Crystal; Symmetry; Functional; Largest spin moment on one atom [μB]
KBa3Ru2O9; P63/mmc; HSE06 hybrid DFT; 1.239
CoV2P2O10; P21/c; PBE+U; 2.720